Calculations on tetragonal Al5RhZr (P4/mmm) with DFT (LDA) yield a density of states N(E) averaged over approximately EF ± 0.2 eV of 0.321 states/eV per atom.

With vdW-DF-C09, we obtain for Hf2Ti2IrCu (P4/mmm) a density of states N(E) averaged over approximately EF ± 0.2 eV of 0.481 states/eV per atom.

Calculations on tetragonal InLa2O2 (I4/mmm) (under biaxial strain of +0.8% in the (001) plane) with DFT-PBEsol (remark: doubtful: the average over energy may be far from the value at the Fermi level itself, and can even change the other way) yield a density of states N(E) averaged over approximately EF ± 0.2 eV of 0.967 states/eV per atom.

With OFR2, we obtain for trigonal Lu3C2 (P-3m1) a density of states N(E) averaged over approximately EF ± 0.2 eV of 0.550 states/eV per atom.

With DFT-HSE06, we obtain for tetragonal AgTiHf (I4mm) a density of states N(E) averaged over approximately EF ± 0.2 eV of 0.307 states/eV per atom and an avg. Fermi velocity vF of 5.678 10⁵ m/s.

Calculations on Nb4AgAlC2 (P-6m2) with TPSS yield a density of states N(E) averaged over approximately EF ± 0.2 eV of 0.477 states/eV per atom.

With DFT-HSE06, we obtain for B2 NiTi a density of states N(E) averaged over approximately EF ± 0.2 eV of 0.834 states/eV per atom and an avg. Fermi velocity vF of 4.782 10⁵ m/s.

Calculations on orthorhombic Ni5Nb2Ta2 (Immm) (in the unit cell of Ta2Nb2Ir5) with DFT-PBEsol yield a density of states N(E) averaged over approximately EF ± 0.2 eV of 1.184 states/eV per atom, a Voigt–Reuss–Hill shear modulus of 33.09 GPa, an aggregate Young's modulus Y (VRH) of 87.23 GPa, a Voigt-Reuss-Hill Poisson ratio ν_VRH of 0.318, a longitudinal sound speed in the polycrystalline material of 3.528 km s⁻¹ and a transverse sound velocity vt of the polycrystalline aggregate of 1.822 km s⁻¹.

Calculations on rhombohedral Ni3Mg2Si (R-3m) (uniaxial ε_[0001] = -3%, ε⊥ = 0) with MS2 yield a density of states N(E) averaged over approximately EF ± 0.2 eV of 0.351 states/eV per atom.

Calculations on monoclinic Pd2Co (C2/m) (spin-restricted) with DFT-HSE06 yield a density of states N(E) averaged over approximately EF ± 0.2 eV of 0.811 states/eV per atom.

With r2SCAN+rVV10, we obtain for hexagonal GaFeVC (P63mc) a density of states N(E) averaged over approximately EF ± 0.2 eV of 0.350 states/eV per atom, a spin polarisation near the Fermi level of -67.07 % and a largest atomic spin magnetic moment of 1.961 μB.

With BEEF-vdW, we obtain for rhombohedral Sc2AsTe (R-3m) (uniaxial ε_[11-20] = +3%, ε⊥ = 0) a density of states N(E) averaged over approximately EF ± 0.2 eV of 0.547 states/eV per atom, an avg. Fermi velocity vF of 3.958 10⁵ m/s, an E(ε) − E(0) of 7.689 meV/atom and a uniaxial stress (+ tensile, − compressive) of 3.441 GPa.